1. Ta2PdSe6 in C2/m, neutral Pd vacancy, 45-atom cell: DFT-HSE06 density of states within about 0.4 eV of the Fermi level 0.188 states/eV per atom
2. rhombohedral In3Pd4 in R-3, No. 148, Al substituting for In (AlIn), 1 in every 12 substituted: r2SCAN+rVV10 (remark: doubtful: it includes the strain energy of another functional's geometry) substitution energy -0.55 eV
3. monoclinic Al2Ca6O in C2/m, No. 12, neutral O self-interstitial (O_{i}), 36-atom supercell, referenced to the pure elements: DFT-PBEsol formation energy -6.36 eV
4. monoclinic Zn5MgSSe5 in Pm, No. 6: DFT-HSE06 volume 23.0 Å³/atom
5. monoclinic SiSnBi in Cm, No. 8: DFT-HSE06 (remark: doubtful) density of states within about 0.4 eV of the Fermi level 0.384 states/eV per atom
6. Hf5ZrVSb2 in Amm2: DFT (LDA) (remark: doubtful: it includes the strain energy of another functional's geometry) energy of mixing from Zr6VSb2 and Hf6VSb2 in the P-62m structure 11.43 meV/atom
7. trigonal AlGa3PSb3 in P3m1, No. 156, (11-20) surface plane, 8.4 Å slab: DFT (LDA) ionization potential 4.99 eV
8. tetragonal Ga4Ca in I4/mmm, No. 139, (100) surface plane, 8.6 Å slab: DFT (LDA) density of states within about 0.2 eV of the Fermi level 0.400 states/eV per atom